Computed values

We ran vdW-DF-C09 on Hf6AlGaN [P3m1] (on the lattice of Hf6InGaN) and found that its density of states within about 0.2 eV of the Fermi energy is 0.948 states/eV per atom.
We ran SOGGA on Al4 Rh1 Sc1 Sn1 [P4/mmm, No. 123] (+0.5% (100) biaxial strain) and found that its density of states within about 0.2 eV of the Fermi energy is 0.345 states/eV per atom, its total energy per atom referenced to zero strain is 0.597 meV per atom and its mean biaxial stress (tension positive) is 1.132 GPa.
When In2 Te1 [Fmm2, No. 42] (under +1.8% shear between [100] and [010]) is calculated with r²SCAN, the density of states within about 0.2 eV of the Fermi energy is 0.285 states/eV per atom, the average Fermi velocity is 6.995 10⁵ m/s, the total energy per atom referenced to zero strain is 0.749 meV per atom and the shearing stress is 0.398 GPa.
We ran HSEsol on Cs1 In2 K1 Pb2 [P4mm, No. 99] (remark: doubtful: the k-mesh, or the interpolation on it, may be too coarse) and found that its density of states within about 0.2 eV of the Fermi energy is 0.107 states/eV per atom.
We ran DFT-LDA on Ag3 Nb1 [P4/nmm, No. 129] ([001] axis strained by -1.5%, remaining dimensions unchanged) and found that its density of states within about 0.2 eV of the Fermi energy is 0.420 states/eV per atom, its total energy per atom referenced to zero strain is 2.442 meV per atom and its uniaxial stress (tension positive) is -3.289 GPa.
When As1 B1 Hf1 Ti1 [P6<sub>3</sub>mc, No. 186] is calculated with LDA (VWN), the density of states within about 0.2 eV of the Fermi energy is 0.336 states/eV per atom.
When TaPd [P4/nmm] (-1% uniaxial strain along [100]) is calculated with LAK, the density of states within about 0.2 eV of the Fermi energy is 0.454 states/eV per atom and the average Fermi velocity is 5.051 10⁵ m/s.
We ran GGA-PBEsol on TiMoCN [R3m] (on the lattice of ZrMoCN) and found that its density of states within about 0.2 eV of the Fermi energy is 0.448 states/eV per atom and its average Fermi velocity is 4.438 10⁵ m/s.
When Ag3 Sn1 Sr4 [Pmm2, No. 25] is calculated with HLE17, the density of states within about 0.2 eV of the Fermi energy is 0.699 states/eV per atom.
When Be1 Ni2 Si1 [P4/mmm, No. 123] is calculated with r²SCAN+rVV10, the density of states within about 0.2 eV of the Fermi energy is 0.414 states/eV per atom and the average Fermi velocity is 6.607 10⁵ m/s.
When RuC [Immm] (on the lattice of RuB) is calculated with DFT-LDA, the density of states within about 0.2 eV of the Fermi energy is 0.833 states/eV per atom and the average Fermi velocity is 3.392 10⁵ m/s.
We ran HSE on Pt7 Rh2 [Fmmm, No. 69] and found that its density of states within about 0.2 eV of the Fermi energy is 1.398 states/eV per atom.
We ran DFT-LDA on Li1 Ni1 Pd1 Sc1 [F-43m, No. 216] (keeping the MgScPdNi lattice) and found that its density of states within about 0.2 eV of the Fermi energy is 0.524 states/eV per atom, its average Fermi velocity is 4.701 10⁵ m/s and its maximum local spin moment is 0.000 μB.
We ran HSE on Ge1 Y1 [F-43m, No. 216] and found that its density of states within about 0.2 eV of the Fermi energy is 1.688 states/eV per atom and its average Fermi velocity is 2.000 10⁵ m/s.
When C2 Se1 Sn1 Ta4 [P-6m2, No. 187] (+3% [1-100] uniaxial strain) is calculated with GGA-PBEsol, the density of states within about 0.2 eV of the Fermi energy is 0.392 states/eV per atom and the uniaxial stress (tension positive) is 5.001 GPa.
When Al2 Hf2 Ni3 Pd1 [P3m1, No. 156] is calculated with optPBE-vdW, the density of states within about 0.2 eV of the Fermi energy is 0.607 states/eV per atom.
We ran GGA-PBEsol on L12 TiCo3 [Pm-3m] (-1.5% biaxial strain in the (110) plane) (remark: doubtful) and found that its density of states within about 0.2 eV of the Fermi energy is 1.302 states/eV per atom and its total energy per atom referenced to zero strain is -1.251 meV per atom.
When lanthanum cobalt oxide (LaCoO<sub>3</sub>) [Imma, No. 74] is calculated with r²SCAN, the density of states within about 0.2 eV of the Fermi energy is 0.107 states/eV per atom, the spin polarisation of the electronic states near the Fermi level is 94.97 % and the maximum local spin moment is 1.929 μB.
We ran LAK on rock-salt titanium monocarbide and found that its density of states within about 0.2 eV of the Fermi energy is 0.117 states/eV per atom.
We ran GGA-PBEsol on B2 IrAl (+0.75% (111) biaxial strain) (remark: doubtful) and found that its density of states within about 0.2 eV of the Fermi energy is 0.333 states/eV per atom and its average Fermi velocity is 3.933 10⁵ m/s.
When Al4 Co3 Rh1 [P4/mmm, No. 123] (+2.25% [001] uniaxial strain) is calculated with r²SCAN, the density of states within about 0.2 eV of the Fermi energy is 0.470 states/eV per atom, the total energy per atom referenced to zero strain is 4.719 meV per atom and the uniaxial stress (tension positive) is 5.451 GPa.
When Bi1 Sb3 Ti2 [Fmm2, No. 42] is calculated with HSEsol, the density of states within about 0.2 eV of the Fermi energy is 0.201 states/eV per atom.
We ran r²SCAN-L on InGaAlP3 [I4mm] and found that its density of states within about 0.2 eV of the Fermi energy is 0.281 states/eV per atom.
When zinc diphosphide (ZnP<sub>2</sub>) [R3m, No. 160] is calculated with WC, the density of states within about 0.2 eV of the Fermi energy is 0.322 states/eV per atom and the average Fermi velocity is 9.485 10⁵ m/s.